- reaction TiCp2* → Ti(Cp)* + (Cp)* on Al-terminated Al3Ti(110): harmonic transition-state theory on optB88-vdW//rev-vdW-DF2 (remark: the same calculation in rev-vdW-DF2 missed its lab check on barriers; a bond is so stretched that an adsorbate may be little more than its pieces) log10 of the forward rate constant in s⁻¹ (200 °C) 11.6, log10 of the forward rate constant in s⁻¹ (300 °C) 11.8, log10 of the forward rate constant in s⁻¹ (400 °C) 11.9
- gaseous RuF5⁻, quintet, anion of: ruthenium pentafluoride: r²SCAN-D4//ωB97X-D3(BJ) (remark: a ground state's spin is unsure) electronic energy of the triplet relative to the quintet 0.33 eV
- the gas-phase reaction V(OtBu)4 → V(OH)(OtBu)3 + Me2C=CH2: transition-state theory on PBE0-D3(BJ)//ωB97M-V (remark: not checked against measurements) log10 of the high-pressure rate constant in s⁻¹ (200 °C) -11.0, log10 of the high-pressure rate constant in s⁻¹ (300 °C) -6.6, log10 of the high-pressure rate constant in s⁻¹ (400 °C) -3.4
- amorphous InGaZnO4, O atom (bonded to 2 In and 1 Ga; 2.79 Å from the defect) at an O vacancy (charge 0; the missing O was bonded to 1 In, 1 Ga and 1 Zn; nearest metals Ga at 1.7 Å, Zn at 1.8 Å, In at 2.4 Å, Zn at 3.2 Å and In at 3.4 Å): r²SCAN (remark: not checked against measurements; a learned potential made the glass; with the core hole its sign may differ) initial-state O 1s binding-energy shift (relative to its element's mean in the defect-free film) 0.12 eV, initial-state O 1s binding-energy shift (relative to the same atom without the defect) 0.27 eV